Calculated properties

We ran HSE06 on HfRuPdGa (I-4m2) and found that its wavenumber of the lowest-lying optical phonon at the Brillouin zone centre (negative if imaginary) is 135.6 cm⁻¹.
When AgHS (Aem2) is calculated with PET-OMat-S+D3(BJ) (machine-learned potential) (remark: doubtful: it relaxed to a cell whose proportions differ from the given one's by over 8%), the wavenumber of the lowest-lying optical phonon at the Brillouin zone centre (negative if imaginary) is 41.14 cm⁻¹.